Simulation summary

Q: What does hybrid DFT (HSE06) give for a magnesium substitutional on hafnium paired with a niobium substitutional on hafnium in m-HfO2 (energetically preferred configuration in each charge state) (remark: not checked against measurements)?
A: The lowest eigenvalue of the elastic dipole tensor in charge state -1, with the Fermi level at the VBM (positive for lattice expansion) is -8.4 eV, the elastic dipole P_mid (intermediate eigenvalue, positive for outward expansion of the crystal), charge -1, E_F = VBM is -6.0 eV and the highest principal component of the elastic dipole tensor, P_max (charge state -1, Fermi level at the valence band maximum, positive for expansion of the host) is -2.0 eV.

Q: What does hybrid DFT (HSE06) give for a magnesium substitutional on hafnium paired with a silicon substitutional on hafnium in HfO4Zr in Pc, #7 (ordered alloy, ground-state structure in each charge state) (remark: not checked against measurements)?
A: The lowest eigenvalue of the elastic dipole tensor in charge state -2, with the Fermi level at the VBM (positive for lattice expansion) is 4.5 eV, the elastic dipole P_mid (intermediate eigenvalue, positive for outward expansion of the crystal), charge -2, E_F = VBM is 8.5 eV and the highest principal component of the elastic dipole tensor, P_max (charge state -2, Fermi level at the valence band maximum, positive for expansion of the host) is 16.9 eV.

Q: What does DFT (r2SCAN) give for a beryllium substitutional on silicon paired with a gallium substitutional on silicon in 4H-CSi in P63mc, #186 (energetically preferred configuration in each charge state) (remark: the pair may not be bound; not checked against measurements)?
A: The lowest eigenvalue of the elastic dipole tensor in charge state -2, with the Fermi level at the VBM (positive for lattice expansion) is -3.0 eV, the elastic dipole P_mid (intermediate eigenvalue, positive for outward expansion of the crystal), charge -2, E_F = VBM is 5.4 eV and the highest principal component of the elastic dipole tensor, P_max (charge state -2, Fermi level at the valence band maximum, positive for expansion of the host) is 13.5 eV.

Q: What does DD-r²SCAN give for substitutional boron paired with substitutional sulfur in diamond-cubic Ge in Fd-3m, #227 (energetically preferred configuration in each charge state)?
A: The minimum principal component of the elastic dipole tensor for q = 0 (positive = expansive) is -11.8 eV, the median of the three elastic dipole tensor eigenvalues for the defect with charge 0 (positive when the crystal tends to expand) is -11.4 eV and the highest principal component of the elastic dipole tensor, P_max (charge state 0, positive for expansion of the host) is -1.6 eV.

Q: What does DD-r²SCAN give for substitutional gallium paired with substitutional tellurium in diamond cubic Si in Fd-3m, #227 (energetically preferred configuration in each charge state)?
A: The minimum principal component of the elastic dipole tensor for q = 0 (positive = expansive) is 5.8 eV, the median of the three elastic dipole tensor eigenvalues for the defect with charge 0 (positive when the crystal tends to expand) is 10.3 eV and the highest principal component of the elastic dipole tensor, P_max (charge state 0, positive for expansion of the host) is 10.3 eV.

Q: What does DFT (r2SCAN) give for interstitial Si in rhombohedral LaAlO3 in R-3c (in the lowest form on its migration path) (remark: rough, as the host's stress is far from linear; depends on the cell's size; a rival form or path lies close; not checked against measurements)?
A: The lowest eigenvalue of the elastic dipole tensor in charge state +4, with the Fermi level at the VBM (positive for lattice expansion) is 18.6 eV, the elastic dipole P_mid (intermediate eigenvalue, positive for outward expansion of the crystal), charge +4, E_F = VBM is 28.2 eV and the highest principal component of the elastic dipole tensor, P_max (charge state +4, Fermi level at the valence band maximum, positive for expansion of the host) is 58.2 eV.

Task: estimate the DD-r²SCAN result for N on O's site next to Si on La's site in hexagonal La2O3 in P-3m1 (in its lowest form at each charge) (remark: not checked against measurements).
Answer: lowest eigenvalue of the elastic dipole tensor in charge state +2, with the Fermi level at the VBM (positive for lattice expansion) -14.7 eV, elastic dipole P_mid (intermediate eigenvalue, positive for outward expansion of the crystal), charge +2, E_F = VBM -5.9 eV and highest principal component of the elastic dipole tensor, P_max (charge state +2, Fermi level at the valence band maximum, positive for expansion of the host) 2.7 eV

Q: What does DFT (r2SCAN) give for a lanthanum substitutional on calcium paired with hydrogen at an interstitial site in fluorite CaF2 (energetically preferred configuration in each charge state) (remark: not checked against measurements)?
A: The minimum principal component of the elastic dipole tensor for q = 0 (positive = expansive) is 6.2 eV, the median of the three elastic dipole tensor eigenvalues for the defect with charge 0 (positive when the crystal tends to expand) is 7.9 eV and the highest principal component of the elastic dipole tensor, P_max (charge state 0, positive for expansion of the host) is 7.9 eV.